According to HSE06 hybrid DFT, SnNbO3F [Pna21] has a calculated least direct gap of 3.32 eV and a calculated band gap with spin-orbit coupling of 3.25 eV. Experiment gives MgTe (phase not stated) a band gap of 3.49 eV. Experiment gives MgTe (zincblende, F-43m) a band gap of 3.4 eV (direct, low temperature). At the HSE06 hybrid DFT level, MgTe [Pm-3n] shows a calculated least direct gap of 3.01 eV and a calculated band gap with spin-orbit coupling of 2.89 eV. According to HSE06+D3, CaSc₂Se₄ [R-3m] has a calculated least direct gap of 2.98 eV, a calculated band gap with spin-orbit coupling of 1.95 eV, a density of 4.53 g/cm³ and an energy above competing phases of 75 meV/atom. According to HSE06 hybrid DFT, NaTlV2O4(PO4)2 [P-1] has a calculated least direct gap of 3.64 eV, a density of 3.72 g/cm³ and an energy above competing phases of 24 meV/atom. At the HSE06 hybrid DFT level, Li₇BiTe₂ [Immm] shows a calculated least direct gap of 1.66 eV and a calculated band gap with spin-orbit coupling of 1.40 eV. According to HSE06 hybrid DFT, HfSn₂O₄ [P4₂/mbc] has a calculated least direct gap of 2.57 eV. At the r²SCAN+rVV10 level, SmRhO₃ [P2₁/m] (remark: 4f levels left out) shows a calculated least direct gap of 0.90 eV. According to HSE06 hybrid DFT, SrAlTaO₅ [C2/c] has a calculated least direct gap of 5.67 eV, a density of 5.86 g/cm³ and an energy above competing phases of -5 meV/atom.